Simulation summary

| formula | symmetry | system | functional | result |
|---|---|---|---|---|
| antiperovskite rubidium auride oxide | - | silver-on-gold substitution (Ag_Au), on 1 of 7 sublattice sites | r2SCAN | unit-cell parameter a 5.519 Å; mean dopant-site bond length (CN = 12) 3.940 Å; change in cell volume per atom 0.553 % |
| FrTlCl3 | - | (110) film, t ≈ 8 Å, outermost Cl atoms replaced with F | PBEsol | average nearest-neighbor distance ⟨dNN⟩ 2.602 Å; height difference Δz between the highest and lowest atoms 5.154 Å; minimum distance d_min from a substitution site to any atom in the rest of the slab 2.157 Å |
| MgScPtAu | F-43m, cubic | - | r2SCAN | unit-cell parameter a 6.543 Å |
| MgYPd5P2 | P4/mmm, tetragonal | - | WC | enthalpy of formation -0.91 eV atom⁻¹ |